DFT results

cubic Ta₃Ga₂N (space group P4₁32, #213)
functional: r²SCAN
interband ε2 (3 eV): 18
interband ε2 (5 eV): 12

La2NiAu (space group Pmn21)
functional: r²SCAN
interband ε2 (3 eV): 11
interband ε2 (5 eV): 5.2

orthorhombic Y₂PtSi (space group Amm2, #38)
functional: r²SCAN
interband ε2 (0.5 eV): 35
interband ε2 (0.75 eV): 37
interband ε2 (1 eV): 31
interband ε2 (1.25 eV): 24
interband ε2 (1.5 eV): 22
interband ε2 (2 eV): 19

Ca2Pd6Sb3 (space group P-62m)
functional: r²SCAN
interband ε2 (3 eV): 8.6
interband ε2 (5 eV): 5.2

orthorhombic CoPd₂ (space group Immm, #71)
functional: r²SCAN
interband ε2 (3 eV): 13
interband ε2 (5 eV): 5.2

tetragonal DyPt₂Ge₂ (space group P4/nmm, #129)
functional: r²SCAN
interband ε2 (3 eV): 10
interband ε2 (5 eV): 8.0

rhombohedral Sc₂Zn₁₇ (space group R3̄m, #166)
functional: r²SCAN
interband ε2 (3 eV): 26
interband ε2 (5 eV): 5.0

tetragonal Pd₅Zn₂In (space group I4/mmm, #139)
functional: r²SCAN
interband ε2 (3 eV): 8.9
interband ε2 (5 eV): 5.5

SrCuAu2 (space group R-3m)
functional: r²SCAN
interband ε2 (3 eV): 7.7
interband ε2 (5 eV): 4.2

monoclinic Na₂LiAs₂ (space group C2/m, #12)
functional: r²SCAN
interband ε2 (0.5 eV): 9.2
interband ε2 (0.75 eV): 5.4
interband ε2 (1 eV): 2.5
interband ε2 (1.25 eV): 1.4
interband ε2 (1.5 eV): 1.0
interband ε2 (2 eV): 1.7

rhombohedral Bi₂AsSe (space group R3̄m, #166)
functional: r2SCAN+rVV10
interband ε2 (0.5 eV): 110
interband ε2 (0.75 eV): 32
interband ε2 (1 eV): 21
interband ε2 (1.25 eV): 41
interband ε2 (1.5 eV): 71
interband ε2 (2 eV): 34

tetragonal YAg₆Si₂ (space group P4/mmm, #123)
functional: r²SCAN
interband ε2 (0.5 eV): 85
interband ε2 (0.75 eV): 51
interband ε2 (1 eV): 33
interband ε2 (1.25 eV): 21
interband ε2 (1.5 eV): 18
interband ε2 (2 eV): 10